Calculated properties

Task: estimate the rev-vdW-DF2 result for a bilayer of GaSe-type GaInSe2 (Se-Ga-In-Se from the bottom) on SnSe2 midway between AbC AbbA and AbC BccB stacking (stacking notation starts at the bottom, capitals mark anions, common in-plane lattice imposed on the layers) (remark: not checked against measurements; sensitive to the choice of valence shells).
Answer: energy relative to AbC AbbA stacking 24.66 meV per unit cell and vertical distance between the nearest atomic planes of adjacent layers 3.192 Å